Simulation summary

r2SCAN run on InIrHf (P-62m) finished: average QTAIM atomic volume of Hf = 13.8 Å3, average QTAIM atomic volume of Ir = 24.0 Å3, average QTAIM atomic volume of In = 17.7 Å3
r2SCAN run on Al2Ga4Sr (Immm) finished: average QTAIM atomic volume of Sr = 18.6 Å3, average QTAIM atomic volume of Ga = 24.7 Å3, average QTAIM atomic volume of Al = 13.9 Å3
r2SCAN run on InGaSn3 (P21/m) finished: average QTAIM atomic volume of In = 27.1 Å3, average QTAIM atomic volume of Ga = 21.0 Å3, average QTAIM atomic volume of Sn = 28.7 Å3
r2SCAN run on CuZr2Ge2 (C2/m) finished: average QTAIM atomic volume of Zr = 15.6 Å3, average QTAIM atomic volume of Cu = 14.4 Å3, average QTAIM atomic volume of Ge = 20.3 Å3
r2SCAN+rVV10 run on UCaTl2Se4 (P2/m) finished: average QTAIM atomic volume of Tl = 31.1 Å3, average QTAIM atomic volume of Ca = 13.9 Å3, average QTAIM atomic volume of U = 21.1 Å3, average QTAIM atomic volume of Se = 34.3 Å3
r2SCAN run on ZnHf2ScN (P4/mmm) finished: average QTAIM atomic volume of Sc = 11.2 Å3, average QTAIM atomic volume of Hf = 17.2 Å3, average QTAIM atomic volume of Zn = 25.1 Å3, average QTAIM atomic volume of N = 12.4 Å3
r2SCAN run on Ca2Ir2O7 (Fd-3m) finished: average QTAIM atomic volume of Ca = 11.5 Å3, average QTAIM atomic volume of Ir = 11.3 Å3, average QTAIM atomic volume of O = 12.4 Å3
r2SCAN run on Mg3La6N (R-3m) finished: average QTAIM atomic volume of La = 32.8 Å3, average QTAIM atomic volume of Mg = 30.7 Å3, average QTAIM atomic volume of N = 14.1 Å3
r2SCAN+rVV10 run on C12H8AgN3O5 (P-1) finished: average QTAIM atomic volume of Ag = 19.4 Å3, average QTAIM atomic volume of C = 9.1 Å3, average QTAIM atomic volume of O = 14.5 Å3, average QTAIM atomic volume of N = 11.3 Å3, average QTAIM atomic volume of H = 5.1 Å3
r2SCAN+rVV10 run on Cs2Li2BaI6 (C2/m) finished: average QTAIM atomic volume of Cs = 44.0 Å3, average QTAIM atomic volume of Li = 4.4 Å3, average QTAIM atomic volume of Ba = 29.5 Å3, average QTAIM atomic volume of I = 63.5 Å3
r2SCAN run on Ta3Nb4W4 (C2/m) finished: average QTAIM atomic volume of Ta = 16.6 Å3, average QTAIM atomic volume of Nb = 15.4 Å3, average QTAIM atomic volume of W = 19.2 Å3
r2SCAN+rVV10 run on VRb2Se2S (C2/m) finished: average QTAIM atomic volume of Rb = 28.9 Å3, average QTAIM atomic volume of V = 10.9 Å3, average QTAIM atomic volume of Se = 44.5 Å3, average QTAIM atomic volume of S = 32.7 Å3
r2SCAN run on RhFeCaC2 (I-4m2) finished: average QTAIM atomic volume of Ca = 13.4 Å3, average QTAIM atomic volume of Fe = 10.3 Å3, average QTAIM atomic volume of Rh = 14.7 Å3, average QTAIM atomic volume of C = 13.3 Å3
r2SCAN run on ZnBaSi (P63/mmc) finished: average QTAIM atomic volume of Ba = 28.5 Å3, average QTAIM atomic volume of Zn = 21.3 Å3, average QTAIM atomic volume of Si = 30.7 Å3
r2SCAN run on Al16Pt9La2 (Immm) finished: average QTAIM atomic volume of La = 21.4 Å3, average QTAIM atomic volume of Pt = 33.7 Å3, average QTAIM atomic volume of Al = 7.0 Å3
r2SCAN run on Ag3Mg2La3 (P63/mcm) finished: average QTAIM atomic volume of La = 28.5 Å3, average QTAIM atomic volume of Mg = 10.1 Å3, average QTAIM atomic volume of Ag = 35.3 Å3
r2SCAN run on Y10Si17 (Imm2) finished: average QTAIM atomic volume of Y = 15.7 Å3, average QTAIM atomic volume of Si = 22.3 Å3
r2SCAN+rVV10 run on IrNi3Te8 (C2/m) finished: average QTAIM atomic volume of Ni = 12.7 Å3, average QTAIM atomic volume of Ir = 19.9 Å3, average QTAIM atomic volume of Te = 27.6 Å3
r2SCAN run on NaPtIn5 (P4/mmm) finished: average QTAIM atomic volume of Na = 8.9 Å3, average QTAIM atomic volume of Pt = 25.9 Å3, average QTAIM atomic volume of In = 25.9 Å3
r2SCAN+rVV10 run on spinel MgLu2Se4 finished: average QTAIM atomic volume of Lu = 14.4 Å3, average QTAIM atomic volume of Mg = 7.1 Å3, average QTAIM atomic volume of Se = 37.4 Å3
r2SCAN run on Rh4MgYSb2 (R-3m) finished: average QTAIM atomic volume of Y = 14.9 Å3, average QTAIM atomic volume of Mg = 4.9 Å3, average QTAIM atomic volume of Rh = 20.1 Å3, average QTAIM atomic volume of Sb = 19.7 Å3
r2SCAN+rVV10 run on Cd2SrCs3Br9 (P-3m1) finished: average QTAIM atomic volume of Cs = 41.1 Å3, average QTAIM atomic volume of Sr = 18.3 Å3, average QTAIM atomic volume of Cd = 16.5 Å3, average QTAIM atomic volume of Br = 39.8 Å3
r2SCAN run on CrThO10I2 (P212121) finished: average QTAIM atomic volume of Cr = 7.2 Å3, average QTAIM atomic volume of Th = 16.8 Å3, average QTAIM atomic volume of I = 16.7 Å3, average QTAIM atomic volume of O = 15.3 Å3
r2SCAN run on GaPdY2 (P4/mmm) finished: average QTAIM atomic volume of Y = 16.3 Å3, average QTAIM atomic volume of Pd = 27.9 Å3, average QTAIM atomic volume of Ga = 28.1 Å3
r2SCAN+rVV10 run on BiInLa4O (Cmcm) finished: average QTAIM atomic volume of La = 26.5 Å3, average QTAIM atomic volume of In = 43.7 Å3, average QTAIM atomic volume of Bi = 46.0 Å3, average QTAIM atomic volume of O = 13.2 Å3
r2SCAN run on Y3CeLi4S8 (R-3m) finished: average QTAIM atomic volume of Li = 4.0 Å3, average QTAIM atomic volume of Ce = 19.4 Å3, average QTAIM atomic volume of Y = 14.3 Å3, average QTAIM atomic volume of S = 32.2 Å3
r2SCAN run on Hf10VSb5 (I422) finished: average QTAIM atomic volume of Hf = 17.7 Å3, average QTAIM atomic volume of V = 17.7 Å3, average QTAIM atomic volume of Sb = 28.7 Å3
r2SCAN run on Pt2Pd5Ni5 (C2/m) finished: average QTAIM atomic volume of Ni = 10.6 Å3, average QTAIM atomic volume of Pd = 14.7 Å3, average QTAIM atomic volume of Pt = 16.9 Å3
r2SCAN run on Zn4Ag3MgCa2 (P-4m2) finished: average QTAIM atomic volume of Ca = 15.0 Å3, average QTAIM atomic volume of Mg = 7.7 Å3, average QTAIM atomic volume of Ag = 26.8 Å3, average QTAIM atomic volume of Zn = 21.6 Å3
r2SCAN run on SrMg2Zn4 (I4/mmm) finished: average QTAIM atomic volume of Sr = 19.0 Å3, average QTAIM atomic volume of Mg = 7.3 Å3, average QTAIM atomic volume of Zn = 26.4 Å3
r2SCAN run on Mn4MoSc (F-43m) finished: average QTAIM atomic volume of Sc = 10.7 Å3, average QTAIM atomic volume of Mo = 20.8 Å3, average QTAIM atomic volume of Mn = 14.7 Å3
r2SCAN run on InRu3Ta2 (P4/mmm) finished: average QTAIM atomic volume of Ta = 13.1 Å3, average QTAIM atomic volume of Ru = 18.0 Å3, average QTAIM atomic volume of In = 15.7 Å3